orthorhombic platinum monosilicide (space group Pnma, orthorhombic), (100) surface plane, 5.7 Å film | MACE-MPA-0 (machine-learned potential) | surface energy 1.4 J/m2
Na2LiSn (space group P63/mmc), (10-10) surface, 4.3 Å film | PBE | surface energy 0.4 J/m2
MgZn3O4 (space group Cm), (010) surface, 6.5 Å film | PET-MAD-S 1.6 (machine-learned potential) | surface energy 1.2 J/m2
InGa2As3 (space group Imm2, orthorhombic), (100) surface plane, 8.1 Å film | revPBE+D3(BJ) (remark: doubtful: it includes the strain energy of another functional's geometry) | surface energy 0.8 J/m2
chalcopyrite CGSe, (110) surface plane, 5.9 Å film | LDA (remark: doubtful: it includes the strain energy of another functional's geometry) | surface energy 0.5 J/m2
MoCo3 (space group Pm-3m, cubic), (111) surface plane, 4.1 Å film | r²SCAN (remark: doubtful: it includes the strain energy of another functional's geometry) | surface energy 2.4 J/m2
InAlN2 (space group I-42d, tetragonal), (110) surface plane, 6.6 Å film | rev-vdW-DF2 (remark: doubtful: it includes the strain energy of another functional's geometry) | surface energy 2.0 J/m2
Na2Li4InSb (space group R-3m, rhombohedral), (10-10) surface plane, 4.2 Å film | PBE (remark: doubtful: it includes the strain energy of another functional's geometry) | surface energy 0.6 J/m2
rock-salt sodium fluoride, (001) surface plane, 9.4 Å film | SevenNet-l3i5 (machine-learned potential) | surface energy 0.3 J/m2
CeNi2SiGe (space group I4mm, tetragonal), (100) surface plane, 4.1 Å film | PBE | surface energy 1.4 J/m2
WZ indium monoarsenide, (10-10) surface plane, 3.7 Å film | PBEsol | surface energy 0.4 J/m2; vs experimental value: InAs (F-43m): surface energy 0.43 J/m² (single crystal, (110) face, indentation)
HfZrO4 (hafnium zirconate) (space group P21/c, monoclinic), (001) surface plane, 8.0 Å film | PET-OMat-S (machine-learned potential) | surface energy 1.4 J/m2
ScRuGe (space group P-62m, hexagonal), (10-10) surface plane, 17.8 Å film | r²SCAN (remark: doubtful: it includes the strain energy of another functional's geometry) | surface energy 2.1 J/m2
orthorhombic tridymite (silicon(IV) oxide) (space group C2221, orthorhombic), (110) surface plane, 4.3 Å film | PBEsol | surface energy 0.6 J/m2; vs experimental value: SiO2 (amorphous): mean surface energy 0.26 J/m² (296 K, total surface energy (enthalpy), heat of solution)
Ni3Ga (space group Pm-3m, cubic), (111) surface plane, 6.1 Å film | MACE-MPA-0 (machine-learned potential) | surface energy 1.7 J/m2
NiAs-type nickel bismuthide, (10-10) surface plane, 10.9 Å film | MACE-MPA-0 (machine-learned potential) | surface energy 0.7 J/m2
Gd2O3 (gadolinium(III) oxide) (space group R-3c, rhombohedral), (0001) surface plane, 7.5 Å film | rigid-ion Morse (force field) | surface energy 1.2 J/m2
zinc-blende InP (space group F-43m), (110) surface, 10.5 Å film | SevenNet-l3i5 (machine-learned potential) | surface energy 0.6 J/m2; vs experimental value: surface energy 0.86 J/m² ((110) face, fracture surface energy)
MgCdSe2 (space group P3m1), (11-20) surface, 6.5 Å film | MACE-MPA-0 (machine-learned potential) | surface energy 0.4 J/m2
TaInS2 (space group P-6m2, hexagonal), (11-20) surface plane, 6.7 Å film | PBE | surface energy 1.0 J/m2
manganese aluminium boride MAB phase, (100) surface plane, 10.1 Å film | PBE | surface energy 3.1 J/m2
GeO2 (germanium oxide) (space group I41/amd, tetragonal), (001) surface plane, 11.4 Å film | rigid-ion Morse (force field) | surface energy 1.6 J/m2
Si3C2Ge (space group C2, monoclinic), (100) surface plane, 5.1 Å film | PW91 (remark: doubtful: it includes the strain energy of another functional's geometry) | surface energy 1.0 J/m2
Cd2STe (space group P3m1), (11-20) surface, 4.3 Å film | PET-OMAD-S (machine-learned potential) | surface energy 0.2 J/m2
RhPt (space group R-3m, rhombohedral), (11-20) surface plane, 6.8 Å film | CHGNet 0.3.0 (machine-learned potential) | surface energy 1.6 J/m2
Ni3Al4 (space group C2/m, monoclinic), (001) surface plane, 13.7 Å film | PBE | surface energy 1.4 J/m2
AgGaO2 (silver gallate) (space group P3m1, trigonal), (11-20) surface plane, 7.8 Å film | PBE (remark: doubtful: it includes the strain energy of another functional's geometry) | surface energy -0.2 J/m2
V2B3 (space group Cmcm, orthorhombic), (001) surface plane, 7.5 Å film | r²SCAN (remark: doubtful: it includes the strain energy of another functional's geometry) | surface energy 3.7 J/m2
Al2Ru (space group Fm-3m), (110) surface, 8.2 Å film | LDA | surface energy 1.8 J/m2
GaAl4As5 (space group Imm2), (100) surface, 6.0 Å film | PBE (remark: doubtful: it includes the strain energy of another functional's geometry) | surface energy 0.7 J/m2
AlGa2As3 (space group Cmc21), (010) surface, 6.9 Å film | PET-MAD-S 1.6+D3(BJ) (machine-learned potential) | surface energy 0.8 J/m2
B2 ScRh, (110) surface plane, 6.8 Å film | r²SCAN | surface energy 1.8 J/m2